At the ωB97M-V//r2SCAN+rVV10 level, W(NtBu)2(NMe2)2 adsorbed on amorphous InGaZnO4 with 6.9 OH per nm² (not dissociated, surface concentration 0.43E14 cm-2) (remark: not checked against measurements; partly dissociated, with a bond stretched by over 18%; one small patch, and a learned potential made the glass; the surface is metastable, as it has a lower form; a bond of the surface opens) shows an energy of adsorption, negative when adsorption is favorable of -2.24 eV.

At the optB88-vdW//rev-vdW-DF2 level, the CH3Cl adsorbate on Rh(211) (remark: the same calculation in rev-vdW-DF2 missed its lab check) shows an E_ad (negative = bound) of -0.87 eV and a ΔE_form with CH4, HCl and H2 gases as the energy reference of -0.05 eV.

According to r2SCAN+rVV10, atomic N adsorbed on amorphous Si3N4 with 4.3 NH2 and 4.3 NH per nm² (surface concentration 0.86E14 cm-2) (remark: not checked against measurements; one small patch, and a learned potential made the glass; the surface is metastable, as it has a lower form; a bond of the surface opens) has an energy of adsorption, negative when adsorption is favorable of -3.01 eV and an E_ads (vs. ½ N2) of 1.78 eV.

At the optB88-vdW//rev-vdW-DF2 level, NiCp(NO) adsorbed on Si-terminated NiSi2(111) (remark: the same calculation in rev-vdW-DF2 missed its lab check) shows an E_ad (negative = bound) of -1.71 eV and a formation energy with Ni(s), CH4(g), NH3(g), H2O(g) and H2(g) as reference species of 7.42 eV.